[r2SCAN with semicore states] Ga-Zn-O in the amorphous phase (Ga:Zn at. ratio 5:1), O atom (bonded to 3 Ga at 1.86 to 1.94 Å), defect-free, melt-quenched sample 5 (remark: such values missed their lab check; a learned potential made the glass): quadrupole coupling C_Q of ¹⁷O = 5.25 MHz
[DD-PBE0 on HSE06 geometries] magnesium oxide, magnesium-site mercury (Hg_Mg), charge -1, spin 1/2, about Oh symmetry, nucleus: Hg with 6 O at 2.36 Å, part of the defect and with the most spin: net spin on the atom (in its Voronoi cell) = 0.338 electrons
[PBEsol] Lu2Ni2In [Cmmm], cell chosen so that a < b: lattice constant a = 3.8088 Å, lattice constant b = 13.8355 Å, lattice constant c = 3.5339 Å
[HSE06//r2SCAN+rVV10] initially bare 4H-SiC(11-20), after adsorbing 29.8 H per nm², 1.07 nm² cell (remark: a rebuilt layer, which a real surface needn't reach; r2SCAN+rVV10 missed its lab check on level shifts): highest occupied level of the slab's upper half (relative to vacuum) = -6.25 eV, lowest unoccupied level of the slab's upper half (relative to vacuum) = -2.10 eV